| Formula | Symmetry | Case | Functional | Remark | Result |
|---|---|---|---|---|---|
| AlVO4 (aluminium vanadate) | Cmcm | - | r2SCAN-L | - | harmonic average of the effective mass of holes over crystal directions 1.990 mₑ |
| Sn2Si5C | Pm | neutral C vacancy, 32-atom supercell, referenced to the pure elements | PET-OMat-S (machine-learned potential) | - | E_form -3.98 eV |
| FrCrSe2 | R3m | - | HSE | - | calculated band-gap energy 1.50 eV |
| ordered Sr0.5Ca0.5SiN | P21/m | - | PET-OMat-S (machine-learned potential) | - | polycrystalline shear modulus in the Voigt-Reuss-Hill approximation 42.54 GPa; polycrystalline Young's modulus (Hill) 105.0 GPa; highest Γ-point phonon frequency of the simulation cell 908.5 1/cm; Voigt-Reuss-Hill Poisson ratio ν_VRH 0.234; polycrystalline longitudinal elastic wave velocity v_l 5.987 km/s; S-wave velocity of the polycrystalline material 3.527 km/s |
| In3AlN3As | Pm | neutral In vacancy (site 3 of 3), supercell of 32 atoms | r2SCAN+rVV10 | - | mean density of states in a window of roughly ±0.4 eV centred on E_F 0.208 states/eV per atom |
| Co6HfZrTiSi6 | Fmm2 | - | r²SCAN | - | average volume per atom 13.0 A^3/atom |
| Ni6SnTe2(100) surface | I4mm | film 3.7 angstroms in thickness | HSE | doubtful: it includes the strain energy of another functional's geometry | γ_surf 1.21 J m-2 |
| LiCeCu2P2 | - | (11-20)-oriented film, ca. 8 Å thick, outermost cerium exchanged for yttrium | GGA-PBEsol | - | workfunction 3.63 eV |
| ordered CsRbTe0.5S0.5Se2 | Cm | - | GGA-PBEsol | - | average volume per atom 35.0 A^3/atom |
| Cs2VF4(001) surface | I4/mmm | film 7.3 angstroms in thickness | PBEsol+DMFT | not the ground state | largest lasting magnetic moment of any d shell in the paramagnetic regime 2.967 μ_B; highest instantaneous on-site magnetic moment of the d electrons 3.002 μ_B |
| TaAuAg | - | (110)-oriented film, ca. 8 Å thick, outermost silver exchanged for cadmium | HSE | - | mean density of states in a window of roughly ±0.2 eV centred on E_F 0.387 states/eV per atom |
| Cu3AsS4 | P-43m | Te at the Cu position, 1 out of 12 | r²SCAN | - | avg. dopant–NN distance (4 neighbors) 2.696 Å; change in average atomic volume 4.645 % |